{"formula": "In(101)/B2O3(01−11)", "xc": "r²SCAN+rVV10 with HSE06 band edges", "Schottky barrier height for electrons [eV]": 2.60}
{"formula": "Ir(110) on Mg2Si(110), fit 2", "xc": "r²SCAN+rVV10", "smallest cross-interface atomic separation [Å]": 2.26, "interface dipole Δ [eV]": 1.00}
{"formula": "YScO3(110) on MgB9N(0001)", "xc": "r²SCAN+rVV10", "work of separation [J m⁻²]": 2.06, "smallest cross-interface atomic separation [Å]": 1.42, "interface dipole Δ [eV]": -1.63}
{"formula": "HfSe2(0001)/Ba2MgWO6(111) heterojunction", "xc": "r²SCAN+rVV10 with HSE06 band edges", "band offset VBM(HfSe2) − VBM(Ba2MgWO6) [eV]": -0.0561, "band offset CBM(HfSe2) − CBM(Ba2MgWO6) [eV]": -3.35}
{"formula": "TiW(111) [bcc (111)] on HfN(100), fit 2", "xc": "r²SCAN+rVV10", "work of separation [J m⁻²]": 3.85, "smallest cross-interface atomic separation [Å]": 2.04, "work function difference (TiW minus HfN) [eV]": 1.20}
{"formula": "Cu(100) on AlAs(100)", "xc": "r²SCAN+rVV10", "remark": "this method failed a lab check: work of separation", "work of separation [J m⁻²]": 2.35}
{"formula": "CuInO2(01-12) on CuRhO2(10-14)", "xc": "r²SCAN+rVV10", "work of separation [J m⁻²]": 1.04, "smallest cross-interface atomic separation [Å]": 1.83, "interface dipole Δ [eV]": -1.11}
{"formula": "a-Zr0.8Al0.2O1.9 gate dielectric on GaN", "xc": "r²SCAN with hybrid band edges", "remark": "a learned potential made the glass; this method failed a lab check: barrier for electrons", "electron tunneling barrier [eV]": 1.66}
{"formula": "NaMgAs(001)/cubic HfO2(111) heterojunction", "xc": "r²SCAN+rVV10 with HSE06 band edges", "band offset VBM(NaMgAs) − VBM(HfO2) [eV]": 4.55, "band offset CBM(NaMgAs) − CBM(HfO2) [eV]": 0.869}
{"formula": "Fe(110) on Li2O(111) (antifluorite structure)", "xc": "r²SCAN+rVV10 with HSE06 band edges", "Schottky barrier height for electrons [eV]": 4.38}
{"formula": "Pb0.5Ca0.5SnO3/BiScO3 interface on a (001) BiScO3 substrate", "xc": "a dielectric-dependent hybrid+SOC", "remark": "this method failed a lab check: barrier for electrons", "band offset CBM(BiScO3) − CBM(Ca0.5Pb0.5SnO3) [eV]": 0.272}
{"formula": "tetragonal GeO2(100) on AlTaO4(001)", "xc": "r²SCAN+rVV10", "work of separation [J m⁻²]": 2.55, "smallest cross-interface atomic separation [Å]": 1.86, "interface dipole Δ [eV]": 1.18}